amorphous indium zinc oxide with an atomic In:Zn ratio of 1:3, Zn atom (bonded to 4 O; 3.86 Å from the defect) at an O vacancy with one H 2.1 Å away (charge -1; as H on metal; the missing O was bonded to 2 In and 2 Zn; the metals nearest to the vacant site are Zn at 1.7 Å, In at 2.0 Å, Zn at 2.3 Å, In at 2.6 Å and Zn at 2.6 Å) / LAK on r2SCAN geometries (remark: such values missed their lab check; a learned potential made the glass; it may ionize in a larger cell; metals trap two of the electrons, and in HSE06 such forms are almost never as stable as charge +1) / ⁶⁷Zn C_Q: 14.5 MHz